Bi$_{4}$S$_{4}$ICl$_{3}$ (space group P3m1, trigonal) was studied in SOGGA (remark: doubtful: it includes the strain energy of another functional's geometry), where its energy of mixing from BiSCl and BiSI in the P3m1 structure equals 1.688 meV/atom.

Bi4S4I3Cl (space group P3m1) was studied in HSEsol (remark: doubtful: it includes the strain energy of another functional's geometry), where its energy of mixing from BiSCl and BiSI in the P3m1 structure equals 0.308 meV/atom.